Calculated properties

* clean (111) surface of copper, reaction [C4H9S]* + Ru(EtCp)(NC4H4) → EtCp* + [C4H9S]Ru(NC4H4) (Ru(EtCp)(NC4H4) = (ethylcyclopentadienyl)(pyrrolyl)ruthenium) at a full inhibitor layer of butanethiol (bound by BuSH → C4H9S* + ½ H2; 6.1 per nm²), less one molecule per cell,, 1.48 nm² cell, gas at 10 Pa: transition-state theory on rev-vdW-DF2//r2SCAN+rVV10 (remark: not checked against measurements; an inhibitor lifts off the surface, over an unknown barrier; an unconfirmed saddle; includes a rearrangement of the surface; the top may be a constrained point on the way into the layer; with estimated vibrations) Arrhenius activation energy of the reaction from the adsorbed state (250 °C) 2.44 eV, log10 of the rate constant of the reaction from the adsorbed state in s⁻¹ (250 °C) -9.8, log10 of the reaction probability per collision (250 °C) -25.4
* clean (0001) surface of ruthenium, reaction Ru(EtCp)2 → C14H17Ru* + H* (by C-H scission; Ru(EtCp)2 = bis(ethylcyclopentadienyl)ruthenium) at a full inhibitor layer of benzenethiol (bound by PhSH → C6H5S* + ½ H2; 1.9 per nm²), less one molecule per cell,, 1.57 nm² cell, gas at 10 Pa: transition-state theory on rev-vdW-DF2//r2SCAN+rVV10 (remark: not checked against measurements; an unconfirmed saddle; the inhibitors move aside, over an unknown barrier; with estimated vibrations) Arrhenius activation energy of the reaction from the adsorbed state (250 °C) 0.64 eV, log10 of the rate constant of the reaction from the adsorbed state in s⁻¹ (250 °C) 6.9, log10 of the reverse rate constant in s⁻¹ (250 °C) 7.0, log10 of the reaction probability per collision (250 °C) 0.0
* clean (110) surface of tungsten, reaction MoCl5 → MoCl4* + Cl* at a full inhibitor layer of octylphosphonic acid (bound by OctPO3H2 → PC8H18O3* + ½ H2; 5.4 per nm²), 1.48 nm² cell, gas at 10 Pa: transition-state theory on optB88-vdW//r2SCAN+rVV10 (remark: not checked against measurements; an inhibitor lifts off the surface, over an unknown barrier; each molecule is taken to wait as the bound ion; from a constrained structure, not a true saddle; includes a rearrangement of the surface; the adsorbed precursor is ionized, so this holds only at about one per cell; the inhibitors move aside, over an unknown barrier; the top may be a constrained point on the way into the layer; with estimated vibrations) Arrhenius activation energy of the reaction from the adsorbed state (400 °C) 2.41 eV, log10 of the rate constant of the reaction from the adsorbed state in s⁻¹ (400 °C) -6.7
* non-crystalline Al$_{2}$O$_{3}$ with 7.2 surface OH groups per square nanometer, reaction C4H7O2* + H2 → nPrCOOH + H* at a full inhibitor layer of butanoic acid (bound by nPrCOOH + OH* → C4H7O2* + H2O; 4.5 per nm²), 1.11 nm² cell, gas at 10 Pa: transition-state theory on rev-vdW-DF2//r2SCAN+rVV10 (remark: r2SCAN+rVV10 missed its lab check on layers' densities and losses; a higher saddle may lie on the way; one patch of a glass that a learned potential made; the reference surface relaxed to a lower form; the slab has a lower form) Arrhenius activation energy of the reaction from the adsorbed state (250 °C) 1.91 eV, log10 of the rate constant of the reaction from the adsorbed state in s⁻¹ (250 °C) -6.9, log10 of the reverse rate constant in s⁻¹ (250 °C) 7.3, log10 of the reaction probability per collision (250 °C) -20.7
* a-MoO$_{3}$ surface (4.1 OH nm⁻²) representing the native oxide of molybdenum, reaction Ru(EtCp)2 → C14H17Ru* + H* (by C-H scission; Ru(EtCp)2 = bis(ethylcyclopentadienyl)ruthenium) at a full inhibitor layer of bis(dimethylamino)dimethylsilane (bound by SiMe2(NMe2)2 + H* → SiC4H12N* + C2H7N; 2.0 per nm²), 1.46 nm² cell, gas at 10 Pa: transition-state theory on rev-vdW-DF2//r2SCAN+rVV10 (remark: not checked against measurements; a structure isn't fully relaxed; from a constrained structure, not a true saddle; one patch of a glass that a learned potential made; with estimated vibrations) Arrhenius activation energy of the reaction from the adsorbed state (250 °C) 1.79 eV, log10 of the rate constant of the reaction from the adsorbed state in s⁻¹ (250 °C) -3.7, log10 of the forward rate per site in s⁻¹, ignoring the reverse reaction (250 °C) -12.3
* TiN(111) slab with NH groups filling all the positions that would continue the N sublattice, reaction N-H* + MoOCl4 → N-MoOCl3* + HCl, 0.93 nm² cell, gas at 10 Pa: transition-state theory on optB88-vdW//r2SCAN+rVV10 (remark: r2SCAN+rVV10 missed its lab check on sticking probabilities; crowded by its periodic images; its electronic state is in doubt; the adsorbed molecule is an ion; the path was followed in a higher electronic state; the saddle may be that of another motion) Arrhenius activation energy of the reaction from the adsorbed state (250 °C) 2.11 eV, log10 of the rate constant of the reaction from the adsorbed state in s⁻¹ (250 °C) -6.2
* bare a-HfO$_{2}$, reaction Mo(CO)6 → Mo(CO)5* + CO, 1.19 nm² cell, gas at 10 Pa: transition-state theory on HSE06-D3(BJ)//r2SCAN+rVV10 (remark: r2SCAN+rVV10 missed its lab check on sticking probabilities; one patch of a glass that a learned potential made) Arrhenius activation energy of the reaction from the adsorbed state (250 °C) 0.96 eV, log10 of the rate constant of the reaction from the adsorbed state in s⁻¹ (250 °C) 3.5, log10 of the reverse rate constant in s⁻¹ (250 °C) 6.0, log10 of the reaction probability per collision (250 °C) -3.5
* amorphous SiO2 with 4.1 OH per nm², carrying the product of O-H* + Mo(MeCp)(CO)2(NO) → O-Mo(CO)2(NO)* + MeCpH, reaction Mo(CO)2(NO)* + H2 → Mo(CO)(NO)(H2)* + CO, 1.45 nm² cell, gas at 10 Pa: transition-state theory on HSE06-D3(BJ)//r2SCAN+rVV10 (remark: not checked against measurements; one patch of a glass that a learned potential made; the saddle may be that of another motion; the slab has a lower form) Arrhenius activation energy of the reaction from the adsorbed state (250 °C) 1.48 eV, log10 of the rate constant of the reaction from the adsorbed state in s⁻¹ (250 °C) -1.0, log10 of the reverse rate constant in s⁻¹ (250 °C) 12.6, log10 of the reaction probability per collision (250 °C) -13.9
* model of the native oxide film on cobalt, wurtzite CoO(0001) with bridging OH at a surface density of 5.7 nm⁻², reaction O-H* + HfCl4 → O-HfCl3* + HCl at a full inhibitor layer of (dimethylamino)trimethylsilane (bound by SiMe3(NMe2) + H* → SiC3H9* + C2H7N; 2.8 per nm²), less one molecule per cell,, 1.40 nm² cell, gas at 10 Pa: transition-state theory on r2SCAN+rVV10 (remark: not checked against measurements; from a constrained structure, not a true saddle; the products lie above the transition state; with estimated vibrations) Arrhenius activation energy of the reaction from the adsorbed state (250 °C) 0.96 eV, log10 of the prefactor of the reaction from the adsorbed state in s⁻¹ (250 °C) 13.1, log10 of the rate constant of the reaction from the adsorbed state in s⁻¹ (250 °C) 3.9, log10 of the reaction probability per collision (250 °C) 0.0
* hydroxylated ZrO$_{2}$($\bar{1}$11) in the monoclinic phase, with 4.5 bridging OH/nm², reaction C2H5O* + H2O → EtOH + OH* at a full inhibitor layer of ethanol (bound by EtOH + OH* → C2H5O* + H2O; 4.5 per nm²), 1.33 nm² cell, gas at 10 Pa: transition-state theory on optB88-vdW//r2SCAN+rVV10 (remark: r2SCAN+rVV10 missed its lab check on layers' densities and losses; a lower path may exist) Arrhenius activation energy of the reaction from the adsorbed state (250 °C) 0.80 eV, log10 of the rate constant of the reaction from the adsorbed state in s⁻¹ (250 °C) 5.2, log10 of the reaction probability per collision (250 °C) -2.5
* Si(100)-(2×1), with one H on each dimer atom, carrying the product of MoOCl4 → MoOCl3* + Cl* (opening one of the surface's Si-Si bonds), reaction MoCl3(μ-O)* + H2 → MoHCl2(μ-O)* + HCl, 1.18 nm² cell, gas at 10 Pa: transition-state theory on HSE06-D3(BJ)//r2SCAN+rVV10 (remark: not checked against measurements; a lower path may exist; the precursor's own reaction is doubtful) Arrhenius activation energy of the reaction from the adsorbed state (250 °C) 1.00 eV, log10 of the rate constant of the reaction from the adsorbed state in s⁻¹ (250 °C) 0.3, log10 of the reaction probability per collision (250 °C) -12.4
* clean NiSi(010) facet (space group No. 62 in the Pnma setting, shortest lattice vector b), reaction Ru(EtCp)2 → C14H17Ru* + H* (by C-H scission; Ru(EtCp)2 = bis(ethylcyclopentadienyl)ruthenium) at a full inhibitor layer of aniline (bound by aniline → C6H6N* + H*; 2.7 per nm²), 1.13 nm² cell, gas at 10 Pa: transition-state theory on rev-vdW-DF2//r2SCAN+rVV10 (remark: not checked against measurements; from a constrained structure, not a true saddle; the slab has a lower form; the top may be a constrained point on the way into the layer; with estimated vibrations) Arrhenius activation energy of the reaction from the adsorbed state (250 °C) 1.71 eV, log10 of the rate constant of the reaction from the adsorbed state in s⁻¹ (250 °C) -3.4, log10 of the reverse rate constant in s⁻¹ (250 °C) -0.9, log10 of the reaction probability per collision (250 °C) -14.1